DFT results

[r2SCAN] CuZn2Ga6 (space group R3): real part ε_1 of the complex permittivity for 633 nm light = -41, imaginary part of the relative permittivity at 633 nm = 24
[r²SCAN+rVV10] CsRb₂AlAs₂ (space group Ibam): m_e*[100] = 0.21 mₑ, electron effective mass along [010] = 0.23 mₑ, electron effective mass along [001] = 0.25 mₑ
[r²SCAN+rVV10] C₁₄H₁₂O₈SZn (space group P2/c): energy above the convex hull = 194 meV/atom, atomization energy per atom = 5.05 eV atom⁻¹, density ρ = 1.95 g/cm3
[r²SCAN+U] weberite-type Ag₂NiAlF₇: conduction-band effective mass = 0.57 mₑ
[r2SCAN] Ta₅Nb (space group Cmmm): K_0 = 198 GPa
[r2SCAN] LaYUO₆ (space group P3̄1c): calculated smallest direct band-gap energy E_g,dir = 2.42 eV, calculated electronic band gap E_g with SOC included = 2.19 eV
[r2SCAN] Sc₅Co₄Ru (space group P4/mmm): modulus of rigidity = 66.2 GPa, tensile modulus = 164 GPa, negative ratio of transverse to axial strain = 0.24, density ρ = 5.94 g/cm3, modulus of hydrostatic compression = 107 GPa, A^U = 0.20
[r2SCAN] Y4Mg5In (space group C2/m): electronic density of states at the Fermi level N(E_F) = 0.61 per eV per atom
[r²SCAN with spin–orbit coupling] AgAlGeO4 (space group I-4): valence-band spin splitting = 54 meV, spin splitting of the conduction band = 0.00 meV
[r2SCAN] VCoB2 (space group Pnma): absorption cross section per unit volume of a small sphere in water from 400 to 700 nm = 14 μm²/μm³, absorption cross section per unit volume of a small sphere in water from 700 to 1350 nm = 4.5 μm²/μm³
[r²SCAN with spin–orbit coupling] MgSe2O7 (space group P-1): valence-band spin splitting = 0.00 meV, linear spin-splitting coefficient for holes = 0.00 eV Å, spin splitting of the conduction band = 0.00 meV, k-linear conduction-band spin-splitting coefficient = 0.00 eV Å
[r²SCAN+rVV10] Tl₄CeBi₃S₈ (space group R3̄m): energy above the convex hull = 0.0 meV/atom, atomization energy per atom = 3.67 eV atom⁻¹, density ρ = 7.05 g/cm3, spin-orbit-corrected formation energy per atom = -0.698 eV atom⁻¹
[r2SCAN] HfTiCu₃ (space group P4/nmm): Fermi-level density of states g(E_F) in the presence of SOC = 0.29 per eV per atom, cohesive energy including spin-orbit coupling = 4.60 eV atom⁻¹
[r²SCAN shifted to the HSE06 gap] Zr₃Ni₄Bi₂Sb₂ (space group I4̄2m): n_∞ = 4.23, high-frequency dielectric constant = 17.9, index of refraction at 589 nm = 5.45, Δn (long-wavelength limit) = 0.091, birefringence at 589 nm = 0.065, E_onset (direct absorption, α = 1/μm) = 1.33 eV
[r2SCAN] WAl (space group P4/nmm): K_0 = 199 GPa
[r²SCAN+U] MgCdMnF₆ (space group P3̄1c): conduction-band effective mass = 0.55 mₑ